Computed values

Compound; Space group; Functional; Elastic tensor component C33 [GPa]; Elastic tensor component C44 [GPa]; Hill-averaged Poisson ratio; Polycrystalline P-wave velocity [km/s]; Aggregate shear-wave velocity V_S [km/s]; Debye characteristic temperature from elastic data [K]
Ta2RhRu; P4/mmm; HSE06 hybrid DFT; 406.9; 43.26; 0.396; 4.791; 1.987; 267.3